Computed values

optB88-vdW gives Al2Ir2La (space group No. 129) (remark: doubtful: it includes the strain energy of another functional's geometry) a formation energy of -0.9 eV per atom.
DFT-r2SCAN gives Nb4Si3W(101) surface (space group No. 140) (4.5 Å film) a density of states within about 0.2 eV of the Fermi level of 0.573 states/eV per atom.
DFT-PBEsol predicts that the (100) surface of Nb2WMo8 (space group C2/m) (7.8 Å film) has a work function of 4.0 eV.
DFT (LDA) gives substitutional S on the As site (site 2 of 5) in Al3As5In4P2 (space group No. 1) (1 in 10) (remark: doubtful: it includes the strain energy of another functional's geometry) a substitution energy of -0.2 eV.
rSCAN predicts that Cu2SeTe (space group I-42d) has a formation energy of -0.1 eV per atom.
DFT-PBEsol predicts that Ge substituting for As in NpAs (space group Fm-3m) (1 in 16) has a lattice constant a of 5.719 Å, a mean distance from the doped site to its 6 nearest neighbours of 2.867 Å and a change in volume per atom of -0.076 %.
DFT-r2SCAN gives substitutional Au on the Ag site in Ag3Se3Sr (space group No. 148) (1 in 12) a lattice constant a of 7.527 Å, a lattice constant c of 22.09 Å, a mean distance from the doped site to its 7 nearest neighbours of 3.024 Å and a change in volume per atom of 0.376 %.
DFT-r2SCAN gives FH4Na5(110) surface (space group No. 12) (9.5 Å film) an ionization potential of 4.3 eV.
DFT-HSE06 gives a neutral Ca vacancy in CaNiSb2 (space group P4/nmm) (32-atom cell) a density of states within about 0.4 eV of the Fermi level of 0.424 states/eV per atom.
DFT (LDA) predicts that substitutional As on the Se site in GaKSe2 (space group No. 15) (1 in 16) has a net spin moment of the cell of 1 μB and a largest spin moment on one atom of 0.266 μB.
DFT-r2SCAN predicts that substitutional Mn on the Ti site (next to 6 Ge) in Ge2SiTi3 (space group No. 194) (1 in 18) has a lattice constant a of 3.571 Å, a lattice constant c of 18.63 Å, a mean distance from the doped site to its 6 nearest neighbours of 2.531 Å and a change in volume per atom of -0.280 %.
DFT (LDA) gives the (11-20) surface of InAl3N4 (space group R3m) (4.8 Å film) an ionization potential of 5.3 eV.
r²SCAN+D3(BJ)+SOC predicts that substitutional Au on the Pt site (site 1 of 4) in Pd2Pt9Ru (space group No. 123) (1 in 18) has a density of states within about 0.4 eV of the Fermi level of 1.264 states/eV per atom.
DFT-PBEsol predicts that a neutral Al-site vacancy (next to 6 Al and 6 Zr) in AlC3Ta2Zr2 (space group No. 156) (48-atom cell) has a density of states within about 0.4 eV of the Fermi level of 0.417 states/eV per atom.
DFT-r2SCAN predicts that substitutional Ge on the Ga site in chalcopyrite silver gallium ditelluride (1 in 8) has a lattice constant a of 6.377 Å, a lattice constant c of 12.19 Å, a mean distance from the doped site to its 4 nearest neighbours of 2.748 Å and a change in volume per atom of 0.927 %.
DFT-PBEsol gives AgAlHg2S4 (space group No. 40) a formation energy of -0.4 eV per atom.